LaMnTiSn2 [I-4m2] | MS-PBEl (remark: doubtful) | mean density of states in a window of roughly ±0.2 eV centred on E$_{F}$: 0.712 states/eV per atom | spin polarization near E$_{F}$: -27.59 % | maximum local spin moment: 3.547 μ_B
hexagonal AlHf$_{4}$C$_{2}$As [#187] | r2SCAN | mean density of states in a window of roughly ±0.2 eV centred on E$_{F}$: 0.391 states/eV per atom